{"compound": "BaInGaF6", "space_group": "P3m1, no. 156", "method": "r2SCAN", "Ba phonon band center [1/cm]": 83, "In phonon band center [1/cm]": 70, "Ga phonon band center [1/cm]": 254, "F phonon band center [1/cm]": 261}
{"compound": "RbCu3Se2", "space_group": "P-3m1, no. 164", "method": "r²SCAN+rVV10", "root-mean-square displacement of rubidium along the c axis at 298 K [Å]": 0.191, "rms thermal displacement of Rb atoms normal to the c axis at 298 K [Å]": 0.165, "root-mean-square displacement of copper along the c axis at 298 K [Å]": 0.180, "rms thermal displacement of Cu atoms normal to the c axis at 298 K [Å]": 0.152, "root-mean-square displacement of selenium along the c axis at 298 K [Å]": 0.152, "rms thermal displacement of Se atoms normal to the c axis at 298 K [Å]": 0.159}
{"compound": "TiNb3O6", "space_group": "R-3", "method": "r²SCAN+U", "F_vib(50 K) [meV per atom]": 68, "F_vib(100 K) [meV per atom]": 68, "F_vib(200 K) [meV per atom]": 61, "F_vib(298 K) [meV per atom]": 47, "F_vib(600 K) [meV per atom]": -31, "F_vib(1000 K) [meV per atom]": -190}
{"compound": "SnHPO3", "space_group": "Cc", "method": "r²SCAN+rVV10", "first-neighbor distance r(H–P) [Å]": 1.40, "first-neighbor distance r(P–O) [Å]": 1.52, "first-neighbor distance r(Sn–O) [Å]": 2.13}
{"compound": "BaGa2As2", "space_group": "P21/c, no. 14", "method": "r²SCAN and r²SCAN+rVV10", "highest polar LO phonon frequency [1/cm]": 255}
{"compound": "defect chalcopyrite CdIn2Te4", "method": "r²SCAN+rVV10", "ΔE_hull [meV per atom]": 0.0, "cohesive energy per atom [eV atom⁻¹]": 2.85, "D_calc [g/cm³]": 5.73, "energy of formation including the spin-orbit interaction [eV atom⁻¹]": -0.468, "observed": "density 5.9 g/cm³ (defect chalcopyrite)"}
{"compound": "La3YO6", "space_group": "Ia-3, no. 206", "system": "mobile electrons", "method": "HSE06 with spin–orbit coupling", "thermopower S with 1e+18 carriers/cm³ at 900 K [μV/K]": -575, "thermopower S with 1e+19 carriers/cm³ at 900 K [μV/K]": -378, "thermopower S with 1e+20 carriers/cm³ at 900 K [μV/K]": -190, "thermopower S with 1e+21 carriers/cm³ at 900 K [μV/K]": -44}
{"compound": "ordered Hf0.75Zr0.25O2", "space_group": "P-1, no. 2", "system": "for T = 600 K", "method": "r2SCAN", "heat-carrier mean free path (median) [nm]": 19, "median speed of heat-carrying phonons [km/s]": 3.0, "median τph (heat carriers) [ps]": 5.4}
{"compound": "Nb3N2", "space_group": "R-3c, no. 167", "method": "r2SCAN", "formation energy per atom [eV atom⁻¹]": -1.13}
{"compound": "Te2Se", "space_group": "R3m, no. 160", "system": "holes", "method": "HSE06 with spin–orbit coupling", "thermopower S with 1e+18 carriers/cm³ at 600 K [μV/K]": 273, "thermopower S with 1e+19 carriers/cm³ at 600 K [μV/K]": 505, "thermopower S with 1e+20 carriers/cm³ at 600 K [μV/K]": 324, "thermopower S with 1e+21 carriers/cm³ at 600 K [μV/K]": 149}
{"compound": "La5GaSe8", "space_group": "I-4", "method": "r²SCAN with spin–orbit coupling", "intrinsic σ/τ along the a axis at 900 K [×10¹⁸ per Ω m s]": 0.0019, "undoped electrical conductivity over relaxation time along the c axis at 900 K [×10¹⁸ per Ω m s]": 0.00061}
{"compound": "SrCuSn2", "space_group": "Cmcm, no. 63", "method": "r2SCAN", "Sr phonon band center [1/cm]": 99, "Cu phonon band center [1/cm]": 126, "Sn phonon band center [1/cm]": 108}
{"compound": "EuCdB5O10", "space_group": "P21/c, no. 14", "system": "for T = 300 K", "method": "r2SCAN", "50% thermal conductivity accumulation frequency [1/cm]": 53, "90% thermal conductivity accumulation frequency [1/cm]": 226}
{"compound": "BaSrTe2", "space_group": "R-3m", "method": "r²SCAN+rVV10", "remark": "without LO-TO splitting", "highest Γ-point phonon frequency [1/cm]": 136}
{"compound": "InPSeS3", "space_group": "P1, no. 1", "method": "r²SCAN+rVV10 and r²SCAN", "remark": "signs depend on the cell's orientation", "d11 [pC/N]": 1.5, "d12 [pC/N]": 0.2, "d13 [pC/N]": -1.4, "d14 [pC/N]": -1.2, "d15 [pC/N]": 0.4, "d16 [pC/N]": 1.2}
{"compound": "Ru2Si", "space_group": "Pnma", "system": "at 600 K", "method": "r2SCAN", "remark": "metallic, and in good metals electrons carry most of the heat; by r2SCAN, their part is 19 W/(m K) at 300 K; the lattice part leaves out scattering by electrons, so may be too high", "κL,a [W/(m K)]": 3.3, "b-axis lattice thermal conductivity [W/(m K)]": 4.1, "lattice part of the thermal conductivity along c [W/(m K)]": 4.5}
{"compound": "MgBr2", "space_group": "P-3m1", "method": "r²SCAN and r²SCAN+rVV10", "low-frequency dielectric constant": 5.9}
{"compound": "Rh2O3(II)-type In2O3", "method": "r2SCAN", "clamped-ion dielectric permittivity ε(∞)": 4.68, "ε_ion": 8.86, "refractive index n": 2.16, "birefringence magnitude": 0.018, "below-bandgap Fresnel reflectance": 0.135, "electronic polarizability αe [Å³ per formula unit]": 8.12, "observed": "In2O3 (Ia-3): electronic permittivity 3.95, refractive index 1.95 (at 1250 nm)"}
{"compound": "K2Na(NH2)3", "space_group": "P42/m, no. 84", "system": "mobile electrons", "method": "HSE06 with spin–orbit coupling", "thermopower S with 1e+18 carriers/cm³ at 600 K [μV/K]": -491, "thermopower S with 1e+19 carriers/cm³ at 600 K [μV/K]": -296, "thermopower S with 1e+20 carriers/cm³ at 600 K [μV/K]": -124}
{"compound": "Fr3Fe2Cl9", "space_group": "P63/mmc", "method": "r²SCAN+U+rVV10", "net spin moment [μB/atom]": 0.00}
{"compound": "(NH4)2SnF6", "space_group": "P-3m1, no. 164", "method": "r²SCAN+rVV10", "remark": "has imaginary modes; without LO-TO splitting", "highest Γ-point phonon frequency [1/cm]": 3463}
{"compound": "Ba3Ir2O9", "space_group": "R-3c", "method": "r²SCAN and HSE06", "highest polar LO phonon frequency [1/cm]": 749}
{"compound": "L-SbOF", "space_group": "Pnma", "system": "holes", "method": "HSE06 with spin–orbit coupling", "thermopower S with 1e+18 carriers/cm³ at 600 K [μV/K]": 616, "thermopower S with 1e+19 carriers/cm³ at 600 K [μV/K]": 418, "thermopower S with 1e+20 carriers/cm³ at 600 K [μV/K]": 225, "thermopower S with 1e+21 carriers/cm³ at 600 K [μV/K]": 72}
{"compound": "LiBa4CuO4(CO3)2", "space_group": "I-42m, no. 121", "system": "holes", "method": "HSE06 with spin–orbit coupling", "thermopower S with 1e+18 carriers/cm³ at room temperature [μV/K]": 629, "thermopower S with 1e+19 carriers/cm³ at room temperature [μV/K]": 430, "thermopower S with 1e+20 carriers/cm³ at room temperature [μV/K]": 233, "thermopower S with 1e+21 carriers/cm³ at room temperature [μV/K]": 44}